DFT results

Calculations on an O atom (neighbours Ga at 1.95 Å (which has 4 O), In at 2.15 Å (5 O), In at 2.17 Å (6 O), Zn at 2.28 Å (4 O); 2.02 Å from the defect) at an O vacancy holding one H (charge -1; as H on metal; the missing O was bonded to 1 In and 2 Zn; nearest metals Zn at 1.8 Å, Zn at 2.0 Å, In at 2.1 Å, In at 3.3 Å and Ga at 3.4 Å) in amorphous In-Ga-Zn-O (In:Ga:Zn = 3:1:2) with r2SCAN ΔSCF (remark: not checked against measurements; a learned potential made the glass; it may ionize in a larger cell; metals trap two of the electrons, and in HSE06 such forms are almost never as stable as charge +1; without the cell's charged background, about 0.2 eV higher per unit of positive charge) yield an O 1s XPS binding energy shift vs. the mean over O atoms in the defect-free film of -0.40 eV. Calculations on the reaction O-Zr(NEtMe)3* + H2O → O-Zr(NEtMe)2(OH)* + HNEtMe (co-reactant's ligand exchange; following O-H* + Zr(NEtMe)4 → O-Zr(NEtMe)3* + HNEtMe; the grafted Zr is bonded to one O and one OH of the surface) on amorphous Ta$_2$O$_5$ with an areal OH density of 4.7 groups/nm² (cell cross-section 1.27 nm² parallel to the surface) with rev-vdW-DF2//r2SCAN+rVV10 (remark: not checked against measurements; one patch of a glass that a learned potential made) yield a reactant adsorption energy (negative if bound) of -0.80 eV and a reaction energy ΔE, separated reactants → separated products, at the most favorable site found of -0.61 eV. With HSE06-D3(BJ)//r2SCAN+rVV10, we obtain for the reaction AlCl3* + CO(g) → AlCl3(CO)* at a top Al atom (originally bonded to 3 O) on bare amorphous Al2O3 (1.11 nm² cell) (remark: not checked against measurements; a state may be metastable; one patch of a glass that a learned potential made) a ΔE$_{rxn}$ for the ligand-uptake step of -0.15 eV. With RPBE ΔSCF on r2SCAN+rVV10 geometries, we obtain for a Cl atom (bonded to W; Cl-W 2.30 Å) of intact adsorbed WCl5 on adsorbate-free CoSi$_2$(111) cut to expose an intact Si-Co-Si sandwich layer (0.91 nm⁻² coverage) (remark: not checked against measurements; may be in another magnetic state; at best metastable, as a reacted form is lower) a Cl 2p3/2 binding energy shift relative to Cl bonded to H in gas-phase HCl (work function of the adsorbate-free surface added) of -4.39 eV. With optB88-vdW//rev-vdW-DF2, we obtain for adsorbed Ni(CH$_2$CHCH$_2$)$_2$ on Al-terminated Ni$_2$Al$_3$(10$\bar{1}$1) (remark: the same calculation in rev-vdW-DF2 missed its lab check on binding energies; some starts fell apart, so it may be short-lived) an adsorption free energy in the harmonic approximation at 200 °C and 10 Pa of -2.21 eV, an adsorption free energy in the harmonic approximation at 300 °C and 10 Pa of -1.95 eV and an adsorption free energy in the harmonic approximation at 400 °C and 10 Pa of -1.69 eV. Calculations on the reaction Ga-N-H* + AlCl3 → Ga-N-AlCl2* + HCl (next cycle's ligand exchange; following N-H* + GaMe3 → N-GaMe2* + CH4 and then N-GaMe2* + NH3 → N-GaMe(NH2)* + CH4 and then N-GaMe(NH2)* + NH3 → N-Ga(NH2)2* + CH4; the grafted Ga is bonded to one N and one NH2 of the surface) on β-Si3N4(0001) with 6.0 NH2 and 6.0 NH per nm² (1.50 nm² cell) with r2SCAN+rVV10 (remark: not checked against measurements) yield an E$_{ads}$ before reaction (negative = bound) of -2.86 eV and a ΔE$_{rxn}$ (separated reactants → separated products, best site found) of -0.99 eV. With r2SCAN on HSE06 geometries, we obtain for the Sc–As complex (Sc$_{Si}$–As$_{Si}$) in 4H-SiC (4H polytype, charge +1, spin 1/2, on the hexagonal site of Si and the quasi-cubic site of Si, about Cs symmetry, nucleus: C with 4 Si at 1.90 to 1.94 Å and 1 Sc at 2.89 Å, 3.18 Å from the atom with the most spin) (remark: in a test radical the isotropic part was over 25% off the all-electron value) an A$_{iso}$(¹³C) of 5.86 MHz and a dipolar ¹³C hyperfine coupling constant T (A∥ = a$_{iso}$ + 2T) of 3.46 MHz. With HSE06 on r2SCAN+rVV10 geometries, we obtain for (Sr, Hf)-codoped w-GaN with Sr on 4.17% and Hf on 4.17% of cation sites (zero external stress, random alloy modelled by one Ga$_{44}$Sr$_2$Hf$_2$N$_{48}$ SQS) (remark: this method missed its lab check) a calculated bandgap (counting any defect levels) of 2.90 eV. Calculations on Sn in fcc Ir (at the Σ3 (111)[1$\bar{1}$0] coherent twin STGB) (on Ir sites, solute coverage 1.3 atoms/nm²) with LAK + Landauer transport (remark: the same calculation in r2SCAN missed its lab check on pure metals' clean boundaries; may not be converged) yield an excess specific resistance relative to the clean boundary of 0.105 fΩ m², a resistance–area product (RA) of 0.205 fΩ m², an average electron reflection coefficient of 27.6 % and an area-normalized Landauer conductance of 1.347 ×10¹⁵ S/m². Calculations on a Ga atom (bonded to 4 O; 3.95 Å from the defect) at an O vacancy holding one H (charge +1; as H on metal; the missing O was bonded to 2 Ga and 1 Zn; nearest metals Ga at 1.7 Å, Zn at 2.2 Å, Ga at 2.2 Å, Zn at 2.8 Å and Ga at 3.2 Å) in amorphous In-Ga-Zn-O (In:Ga:Zn = 2:3:1) with HSE06 on r2SCAN geometries (remark: such values missed their lab check; a learned potential made the glass; includes a lasting rearrangement of the glass) yield a ⁷¹Ga QCC (C_Q) of 13.8 MHz. Calculations on an individual C atom on a suspended, defect-free single-layer h-BN membrane with r2SCAN+rVV10 (remark: barely checked against measurements; a lower state that displaces an atom of the sheet isn't counted) yield an E$_{ads}$ at the preferred site (vs. isolated atom, > 0 if bound) of 1.06 eV. With r2SCAN meta-GGA, we obtain for a free-standing [2$\bar{1}$$\bar{1}$0] nanowire (d = 0.97 nm) of hexagonal VSi$_2$ (#180) (longitudinal transport at 300 K, one 27-atom V$_9$Si$_{18}$ unit per period) (remark: not checked against measurements; partly reconstructed from the ideal cut; magnetic here, unlike the bulk, perhaps spuriously) a ballistic conductance G$_b$ of 3.15 G₀, a ballistic electrical conductance divided by cross-section area of 0.328 ×10¹⁵ S/m², a ballistic conductance per unit area relative to bulk of 0.803, an electrical conductivity normalized to the bulk value for the same constant relaxation time of 1.12 and a majority-spin fraction of the ballistic conductance of 49 %. Calculations on a Ga atom (bonded to 4 O; 3.45 Å from the defect) at interstitial H (charge -1; as a hydroxyl; nearest metals Ga at 2.4 Å, Ga at 2.4 Å, Ga at 2.6 Å, Ga at 2.6 Å and Ga at 2.6 Å) in amorphous Ga2O3 with LAK on r2SCAN geometries (remark: such values missed their lab check; a learned potential made the glass; metals trap two of the electrons; includes a lasting rearrangement of the glass) yield a ⁷¹Ga QCC (C_Q) of 8.7 MHz. Calculations on Si substituting for Y (Si$_{Y}$) in C-type Y$_2$O$_3$ (Y site with 6 O ligands, mean bond length 2.28 Å, net spin moment 1 μB when the charge is 0 and 0 μB when it is -1, metastable geometry at charge -1) with DD-r2SCAN + one-dimensional multiphonon theory with HSE06 coupling (remark: one charge is never the lowest (negative U); a lower electronic state was found; such values missed their lab check badly, and real capture can be far faster) yield a direct NMP electron capture cross section, 300 K, charge state 0 of 1.3e-14 cm². Calculations on the band of the bend of OH bonded to two Hf (mixed with the antisymmetric Hf-O stretch of O bonded to two Hf; the 2nd highest in wavenumber of 4 such; 2 modes per cell) at the reacting site after the step O-H* + HfCl4 → O-HfCl3* + HCl on a-HfO$_2$ with 6.7 surface OH sites per nm² (cell covering 1.2 square nanometres) with GGA-PBEsol (remark: such values missed their lab check in r2SCAN+rVV10; one small patch, and a learned potential made the glass; the product may have lower forms) yield a harmonic vibrational frequency (intensity-weighted average) of 803 cm-1. With DD-RSH-CAM, we obtain for Re substituting for Al (Re$_{Al}$) in tetragonal AlGaSb$_2$ (#115) (alloy with ordered site occupancies) a maximum stable charge state of 1 e. Calculations on the H–vacancy complex (H$_{i}$–V$_{N}$) in cubic BN (#216) (charge 0, C3v symmetry, atom: the defect's H, with 1 B as neighbours) with r2SCAN meta-GGA yield a largest principal self-force constant with all other atoms frozen of 36.3 eV/Å², an on-site force constant along the intermediate principal axis (all other atoms fixed) of 4.48 eV/Å², a self-force constant along the softest principal axis with the rest of the lattice frozen of 4.35 eV/Å² and an E$_{ZP}$(H) − E$_{ZP}$(D) in the harmonic approximation of 93 meV. With HSE06//r2SCAN+rVV10, we obtain for the removal of one surface atom as ZrF4(g) on HF-dosed hydroxylated m-ZrO$_2$(001), 7.5 bridging OH/nm² before dosing and 3.7 HF/nm² adsorbed (simulation cell with a 1.07 nm² cross-section parallel to the surface) (remark: not checked against measurements; an upper bound) a removal energy at the easiest site found, with any ligands taken from the surface of 4.72 eV. With harmonic transition-state theory on r2SCAN+rVV10//rev-vdW-DF2, we obtain for CCCHCCF* dissociating to CCCHCC* + F* on Al/Cu-terminated θ-CuAl$_2$(101) (remark: the same calculation in rev-vdW-DF2 missed its lab check on barriers) a base-10 logarithm of the forward reaction rate constant in s⁻¹ at 200 °C of 7.6, a base-10 logarithm of the forward reaction rate constant in s⁻¹ at 300 °C of 8.5, a base-10 logarithm of the forward reaction rate constant in s⁻¹ at 400 °C of 9.1 and a 300 °C reverse rate constant per site at unit coverages, log10(k/s⁻¹) of -8.8. With rev-vdW-DF2//r2SCAN+rVV10, we obtain for the reaction 1/2 Br2(g) → Br(surface) on initially bare Rh(111), after adsorbing 5.4 Br per nm² (0.75 nm² cell) (remark: r2SCAN+rVV10 missed its lab check; r2SCAN+rVV10's magnetism here may be an artefact) an average ΔE of reaction over the coverage range from zero to the present coverage of -2.08 eV and a coverage-averaged reaction energy, 4.0 nm⁻² → this coverage of -2.00 eV. With GGA-PBEsol, we obtain for the band of the W-F stretch of F bonded to W (one mode per cell) at the reacting site before the step WF5* → WF4* + F* (earlier: WF6 dissociates at its bond to F) on bare Mo(110) (1.1 nm² cell) an average interatomic distance in the bonds that stretch of 1.912 Å. With HSE06 on r2SCAN+rVV10 geometries, we obtain for polar o-HfO$_2$ co-doped on the cation sublattice with Y (6.25%) and Nb (6.25%) (ε = 0% (biaxial), (001) film, Hf$_{28}$Y$_2$Nb$_2$O$_{64}$ SQS supercell, uniform P reversal along the tetragonal-mediated path) a calculated bandgap (at the transition state) of 4.80 eV. Calculations on the etch step *TiI2 + *I → TiI3(g) (the Ti is an adatom, and takes I from the terrace) on Ti(0001) with 3.4 I/nm² on the terrace (simulation cell with a 1.19 nm² cross-section parallel to the surface) with r2SCAN+rVV10 (remark: not checked against measurements; r2SCAN+rVV10's magnetism here may be an artefact; the product is barely a minimum) yield an energy of reaction to the adsorbed products, desorption energy not included of 0.44 eV. Calculations on an O atom (bonded to 3 In and 1 Zn; 2.82 Å from the defect) at interstitial H (charge +1; as a hydroxyl; nearest metals Zn at 2.3 Å, Zn at 2.4 Å, In at 2.5 Å, Zn at 2.5 Å and Zn at 2.6 Å) in amorphous oxide of In and Zn in the atomic ratio 1:2 with r2SCAN meta-GGA (remark: such values missed their lab check; a learned potential made the glass) yield a C_Q (e²qQ/h) of ¹⁷O of -1.99 MHz and an asymmetry parameter of the nuclear quadrupole interaction of 0.69.